Calculated properties

Crystal & Space group & System & Theory & Result \\
\hline
MgZnGeS$_{4}$ & I-4, no. 82 & on the lattice of CdZnGeS4 & r²SCAN & mean NN distance 2.287 Å; average distance from the Mg site to its 4 nearest neighbors 2.489 Å \\
TiSe$_{3}$ & P2$_{1}$/m, no. 11 & +1.2% shear strain between [010] and [100] & r2SCAN+D3(BJ) & mean NN distance 2.452 Å; shortest Ti–neighbor distance in the first coordination shell 2.588 Å; largest Ti–ligand distance in the first coordination shell 2.842 Å \\
TaNb$_{3}$CN & Cm, no. 8 & on the lattice of TaMo3CN & r²SCAN & mean NN distance 2.118 Å; average distance from the Nb site to its 3 nearest neighbors 2.131 Å \\
In$_{3}$AlP$_{3}$As & Cm, no. 8 & on the lattice of In3AlP3Sb & r²SCAN & mean NN distance 2.524 Å; average distance from the As site to its 4 nearest neighbors 2.642 Å \\